Calculated properties

At the r2SCAN level, Zn_Ga at the perfect basal screw dislocation in GaN (P6_3mc) (Burgers vector 1/3⟨11-20⟩, line along ⟨11-20⟩, core structure: shuffle set, in the middle of a six-membered ring, one defect per 12.7 Å of line) shows a distance from Zn to its nearest atom (in the bulk, charge -1) of 2.02 Å and a Löwdin charge of Zn (in the bulk, charge -1) of 1.50 e.
According to PBEsol on HSE06 geometries, an In-on-Sn substitution in cassiterite (O2Sn) (charge 0, spin 1/2, about Cs symmetry, nucleus: In with 6 O at 2.09 to 2.29 Å, part of the defect, 2.29 Å from the atom with the most spin) has a quadrupole coupling eQVzz/h of ¹¹⁵In of 132 MHz and a net spin on the atom (in its Voronoi cell) of -0.004 electrons.
According to r2SCAN, a complex of fluorine with a Si dangling bond (back-bonded to 2 Si + 1 O) in the near-interface region of HfSiO4 on Si(001) (at a depth of 0.7 Å in Si, measured from interface 1 between its upper (001) face and HfSiO4) (remark: one site in one model; the site was built around H, so may be tight; a lower structure may be missing; not checked against measurements) has a binding energy (positive if bound) relative to interstitial F 8.0 Å into the Si (Fermi level at the VBM of Si) of 2.98 eV, a binding energy (positive if bound) relative to interstitial F 8.0 Å into the Si (Fermi level at mid-gap of Si) of 3.41 eV and a binding energy (positive if bound) relative to interstitial F 8.0 Å into the Si (Fermi level at the CBM of Si) of 3.45 eV.
At the ωB97M-V//ωB97X-D3(BJ) level, the gas-phase ligand exchange Hf(N(CH3)2)3Cp + Al(CH3)3 → Hf(N(CH3)2)2(CH3)Cp + Al(N(CH3)2)(CH3)2 (remark: not checked against measurements; the saddle lies below the separated products; part of the path wasn't followed, so the barrier may be higher) shows a transition-state enthalpy at 298 K (relative to the separated reactants, singlet path) of -24.6 kJ/mol.
According to HSE06-D3(BJ)//r2SCAN+rVV10, the reaction Be (adatom) + Ga (top layer) → Be (top layer) + Ga (adatom) (an adatom's exchange into the top layer) on clean GaP (110) (A = 1.25 nm² per surface cell) (remark: not checked against measurements) has an activation barrier of 0.41 eV and a reverse barrier of 1.77 eV.
At the LAK on r2SCAN geometries level, an In atom (neighbours O at 2.09, 2.11, 2.12, 2.25 and 2.28 Å; nearest metal Zn at 3.06 Å; 4.1 Å from the defect) at an O vacancy holding one H (charge 0; as H on metal; the missing O was bonded to 1 In, 1 Ga and 2 Zn; nearest metals Ga at 2.0 Å, Zn at 2.2 Å, In at 2.3 Å, Zn at 2.4 Å and In at 3.5 Å) in non-crystalline InGaZnO4 (remark: a learned potential made the glass; it may ionize in a larger cell; this form is never the stable one in HSE06) shows a net s spin on the atom (in its PAW sphere) of 0.006 electrons, a net p spin on the atom (in its PAW sphere) of 0.003 electrons and a net d spin on the atom (in its PAW sphere) of 0.001 electrons.
At the ωB97X-D3(BJ) level, gaseous Fe(CO)3(py)⁻ (doublet, anion of: tricarbonyl(pyridine)iron) shows a Fe-C distance (center to ligand) of 1.816 Å, a Fe-N distance of 1.944 Å, a smallest C-Fe-C angle of 98 degrees, a largest C-Fe-C angle of 101 degrees, a smallest C-Fe-N angle of 113 degrees and a largest C-Fe-N angle of 121 degrees.
At the r2SCAN level, a Co-on-Ga substitution in Al3GaP4 (P-43m) (atomically ordered alloy) shows a Bader charge of the Co atom (defect charge +1) of 0.45 e and a Bader charge of the Co atom (defect charge -1) of 0.63 e.
According to r2SCAN ΔSCF on r2SCAN+rVV10 geometries, a surface Cu atom (bonded to O; 1.2 Å below the adsorbate-free surface's top heavy atom) beside reacted AlMe2(OiPr) (split into C4H10AlO (on Cu and O) and CH3 (on O)) on bare Cu2O(111) surface (adsorbed at an areal density of 0.81/nm²) (remark: its lab check passed, but had no case like this; another termination may be more stable; the surface is metastable, as it has a lower form; includes a rearrangement of the slab; its calibration, in a metal, may not carry over; other products may be lower; less sure for a transition metal in a compound) has a core-level Cu 2p3/2 binding energy (from the vacuum level of the adsorbate-free surface, calibrated to one measured line) of 937.47 eV.
According to HSE06, a N interstitial defect paired with S at a substitutional site in Si (global-minimum configuration found for each charge state) has a transition level above valence band (+1/0) of 1.10 eV, a pressure coefficient of the transition level's height above the valence band (+1/0) of -6 meV/GPa and a pressure coefficient of the transition level's depth below the conduction band (+1/0) of -12 meV/GPa.
According to r2SCAN+rVV10//rev-vdW-DF2, Al(C2H5)3 adsorbed on Al-terminated γ-TiAl(110) precovered with 8.8 CH3 per nm² (in-plane cell area 1.37 nm²) (remark: the same calculation in rev-vdW-DF2 missed its lab check on clean surfaces; the surface itself rearranges; an adsorbed state may be short-lived; it may split as it lands; the layer has a lower arrangement that the search missed; the search may have missed a lower arrangement of the layer; may include a further rebuilding of the surface; the layer is metastable; the slab's lower magnetic state isn't used; it binds differently on the clean surface) has a change in adsorption energy from the clean surface (positive if weaker) of 0.31 eV.
At the r2SCAN+rVV10 level, a vacuum-separated Hf0.5Zr0.5O2 (010) slab containing 6 cation planes and constructed from the non-centrosymmetric orthorhombic structure (space group Pca2_1) (polar c axis, alternating Hf and Zr planes, 1×2 supercell, clean surfaces) (remark: not checked against measurements; it may have no barrier to the lower form; only metastable) shows an effective coordination number in cation layer 1 (counted from the face with the higher vacuum level) of 5.1, an effective coordination number in cation layer 2 (counted from the face with the higher vacuum level) of 6.5, an effective coordination number in cation layer 3 (counted from the face with the higher vacuum level) of 6.8, an effective coordination number in cation layer 4 (counted from the face with the higher vacuum level) of 6.7, an effective coordination number in cation layer 5 (counted from the face with the higher vacuum level) of 6.8 and an effective coordination number in cation layer 6 (counted from the face with the higher vacuum level) of 5.4.
At the PBEsol on HSE06 geometries level, a Mn-on-Hf substitution in hafnon (HfO4Si) (charge 0, spin 3/2, about C2v symmetry, nucleus: Mn with 6 O at 1.91 to 2.11 Å, part of the defect and with the most spin) (remark: not checked against measurements) shows a quadrupole coupling eQVzz/h of ⁵⁵Mn of -35.5 MHz.
According to HSE06, a vanadium-on-Si substitution paired with an Al-on-Si substitution in 4H-CSi (4H polytype, charge -1, spin 1/2, on the hexagonal site of Si and the quasi-cubic site of Si, about Cs symmetry, nucleus: C with 3 Si at 1.86 to 1.88 Å and 1 V at 1.98 Å, 1.98 Å from the atom with the most spin) has an isotropic ¹³C hyperfine coupling a of -18.7 MHz, an axial ¹³C hyperfine coupling b (A∥ = a + 2b) of -0.88 MHz, a net spin on the atom (in its Voronoi cell) of -0.014 electrons, a net s spin on the atom (in its PAW sphere) of -0.003 electrons and a net p spin on the atom (in its PAW sphere) of -0.018 electrons.
According to LC-ωPBE-D3(BJ)/SMD//B3LYP-D4 with no outer waters, the aqueous conversion of [WCl(OH)3(H2O)2] (distorted octahedral, triplet) to [WCl(OH)3(H2O)] (trigonal bipyramidal, triplet) (balanced by liquid water) (remark: not checked against measurements) has a standard Gibbs energy change at 25 °C of 11.8 kJ/mol.
At the level of a mean-field microkinetic model on rev-vdW-DF2 (worse than guessing on published processes), thermal ALD of rhodium on Rh(111) with [RhCl(CO)2]2 as the precursor and HCOOH as the co-reactant (doses: 10 Pa for 2 s then 100 Pa for 10 s, with 5 s purges) (remark: this model missed its lab check; the model has no sink for the precursor's carbon, so any that stays limits growth; unlimited, CVD-like growth from an endless supply of gas) shows a net Rh growth per cycle (300 °C) of 10 atoms/nm² and a net Rh growth per cycle (400 °C) of 230 atoms/nm².